{"compound": "the reaction Si(CH3)3(OH)* → Si(CH3)2(OH)* + CH3* on Ru(0001)", "method": "harmonic transition-state theory on RPBE//rev-vdW-DF2", "200 °C forward rate constant, log10(k/s⁻¹)": -1.5, "300 °C forward rate constant, log10(k/s⁻¹)": 0.7, "400 °C forward rate constant, log10(k/s⁻¹)": 2.3, "log₁₀(k_−1/s⁻¹), reverse step, per site with θ = 1 for each reacting adsorbate, T = 300 °C": 0.1, "log10 of the reactive sticking coefficient at 300 °C": -16.9}
{"compound": "reaction Rh(EtCp)(chd)* + O* → Rh(chd)* + cyclo[C(CH2CH3)(O)CHCHCHCH]* on Rh(111)", "system": "chd: 1,3-cyclohexadiene", "method": "harmonic transition-state theory on rev-vdW-DF2", "remark": "this method missed its lab check on barriers; the path may rise further; a lower path, on which other bonds change too, may exist; only an estimate, as no saddle converged", "200 °C forward rate constant per site at unit coverages, log10(k/s⁻¹)": 4.1, "300 °C forward rate constant per site at unit coverages, log10(k/s⁻¹)": 5.5, "400 °C forward rate constant per site at unit coverages, log10(k/s⁻¹)": 6.5, "log₁₀(k_−1/s⁻¹), reverse step, per site with θ = 1 for each reacting adsorbate, T = 300 °C": -3.0}
{"compound": "splitting of surface-bound N2H4 into surface-bound NH2NH and H on the molybdenum (110) surface already carrying 1.7 cyclopentadienyl ligands per square nanometer", "system": "1.75 nm² surface supercell", "method": "harmonic transition-state theory on r2SCAN+rVV10//rev-vdW-DF2", "remark": "the same calculation in rev-vdW-DF2 missed its lab check on clean surfaces' barriers", "200 °C forward rate constant, log10(k/s⁻¹)": 9.6, "300 °C forward rate constant, log10(k/s⁻¹)": 10.2, "400 °C forward rate constant, log10(k/s⁻¹)": 10.6, "log₁₀(k_−1/s⁻¹), reverse step, per site with θ = 1 for each reacting adsorbate, T = 300 °C": -2.9}